First-principles data

Crystal & Space group & Case & Method & Remark & Result \\
\hline
the aqueous cleavage of the Hf-O bond of Hf(OH)3-OHf(OH)3 (a cluster model of HfO2) by OH⁻ & - & 4 further explicit waters, etchant at 1 mol/L, hydrolysis & r2SCAN-D4/SMD//B3LYP-D4 & this method missed its lab check; the metal has fewer neighbors than in many solids, so may react far more easily than its film; the metal may hold too few waters; ωB97M-V's barriers on metals are below measured ones; forms with a further bridge, which can be much lower, were left out & Gibbs free energy barrier at 25 °C (largest rise from the reactants or any preceding minimum) 54.3 kJ mol⁻¹; log10 of the Eyring rate constant per bond (s⁻¹) at 25 °C and 1 M etchant 3.3 \\
α-cristobalite SiO2(101) with 4.9 single Si-OH groups per nm² & - & reaction O-ZnMe* + H → O-Zn(CH2)* + H2 (hydrogen abstraction by a radical; following O-H* + ZnMe2 → O-ZnMe* + CH4; the grafted Zn is bonded to one O of the surface), surface supercell of 1.63 nm² & transition-state theory on ωB97M-V//r2SCAN+rVV10 with a CCSD(T) cluster correction & not checked against measurements & log10(rate/s⁻¹) per free site from the gas at 1 Torr, 100 °C 0.2; log10(rate/s⁻¹) per free site from the gas at 1 Torr, 200 °C 1.1; log10(rate/s⁻¹) per free site from the gas at 1 Torr, 300 °C 1.7; log10(rate/s⁻¹) per free site from the gas at 1 Torr, 400 °C 2.2 \\
zinc-blende ZnS & F-43m & Al on Zn's site next to Na on Zn's site, charge 0, Cs symmetry & PBEsol at r2SCAN's lattice & the defect has a further local mode, which wasn't calculated & mean Al–S distance over 4 neighbors of the defect Al atom in a 64-site cell with one k-point 2.279 Å \\
Ga2O3 with an amorphous structure & - & Ga atom (neighbours O at 1.87, 1.87 and 1.87 Å; H at 1.52 Å; nearest metal Ga at 2.94 Å; 1.52 Å from the defect) at an O vacancy holding one H (charge -1; as H on metal; the missing O was bonded to 3 Ga; nearest metals Ga at 1.6 Å, Ga at 1.9 Å, Ga at 2.1 Å, Ga at 3.2 Å and Ga at 3.4 Å) & r²SCAN & such values missed their lab check; a learned potential made the glass; metals trap two of the electrons & quadrupole interaction constant C_Q of the ⁷¹Ga nucleus -31.7 MHz; asymmetry parameter of the nuclear quadrupole interaction 0.79 \\
Sb-doped rutile TiO2 (4 Sb on Ti sites and 1 Ti vacancy per 16 formula units) & - & most stable configuration found, cell and ions fully relaxed, C2/m symmetry & r2SCAN+rVV10 & not checked against measurements; the rutile cell can't hold a distortion that may lower it & oxygen character of the valence-band-edge states 0.99; normalised weight w_Ti at the conduction band edge 0.89; normalised weight w_O at the conduction band edge 0.08 \\
erbium-doped HfO2, antipolar orthorhombic phase (Pbca), 6.25% of cation sites doped, 1.56% of oxygen sites vacant as compensation & - & lattice-matched to the polar phase's (001) plane under +2% biaxial strain, own minimum-energy orientation, cation disorder from a single Hf30Er2O63 SQS & LDA & not checked against measurements & energy difference from the polar Pca2_1 film, E − E_film(Pca2_1) -21.7 meV per formula unit \\
cubic Sc2O3 & Ia-3 & La atom occupying a Sc lattice site (La_{Sc}), lattice site of multiplicity 8 and Wyckoff letter a, bonded to 6 O, bond lengths averaging 2.12 Å & r2SCAN with HSE06 band edges & - & most positive thermodynamically stable charge state 2 e \\
acetic acid adsorbed on bare α-Al2O3(1-102) & - & associative (non-dissociative) adsorption at 0.82 nm⁻² & r2SCAN+rVV10 & at best metastable, as a reacted form is lower in r2SCAN+rVV10 & shortest interfacial O-Al bond, adsorbate O to substrate Al 1.85 Å; shortest interfacial C-O bond, adsorbate C to substrate O 1.51 Å; largest change in carbon-oxygen bond length on adsorption 0.196 Å; largest change in oxygen-hydrogen bond length on adsorption 0.007 Å; maximum adsorption-induced C–C bond length change 0.006 Å \\